DFT-r2SCAN run on cubic ReCs3H6 (Fm-3m) finished: volume = 20.0 Å^3/atom
MACE-MPA-0 (machine-learned potential) run on monoclinic HgSn4PbSe6 (P2/m), (010) plane strained biaxially by +3% finished: volume = 28.2 Å^3/atom
DFT-HSE06 run on triclinic Ga2CdZnCu2S6 (P1) finished: volume = 20.1 Å^3/atom
DFT-r2SCAN run on tetragonal InAg4Sc5 (P4/mmm), (001) plane strained biaxially by +0.75% finished: volume = 20.6 Å^3/atom